Computed values

Formula & Space group & System & Functional & Remark & E$_{vac}$ − E$_{CBM}$ [eV] \\
\hline
KZn4P3 & R-3m & (11-20) surface, 10.0 Å film & sX-LDA & - & 3.48 \\
Pb7S5Se2 & P-1 & (100) surface, 8.2 Å film & HSE06 & - & 3.36 \\
CsPdBr$_{3}$ (010) surface & No. 12 & 10.7 Å film & rev-vdW-DF2 & - & 4.78 \\
Cd$_{3}$HgSeTe$_{3}$ (010) surface & No. 8 & 4.5 Å film & PBEsol & - & 3.63 \\
Cs$_{2}$AgAuCl$_{2}$Br$_{4}$ (100) surface & No. 139 & 11.3 Å film & HSEsol & - & 5.02 \\
Ge$_{2}$Si (001) surface & No. 10 & 9.7 Å film, hydrogen-capped & vdW-DF3-opt2 & - & 3.97 \\
KNaLaNbO$_{5}$ (100) surface & No. 129 & 11.5 Å film & HSE12s & - & 1.00 \\
LiBa$_{2}$RuO$_{6}$ (110) surface & No. 225 & 11.3 Å film & HSE06 & doubtful & 5.69 \\
In$_{2}$Al$_{2}$AsSb$_{3}$ (010) surface & No. 1 & 11.0 Å film & HSE12s & - & 4.07 \\
lithium oxide (110) surface & No. 225 & 4.9 Å film & HSE06 & - & 1.34 \\
CaCu2GeSe4 & I-42m & (100) surface, 6.1 Å film & r2SCAN & - & 3.71 \\
NaLiZnO2 & C2/m & (100) surface, 10.5 Å film & r2SCAN+D3(BJ) & - & 1.76 \\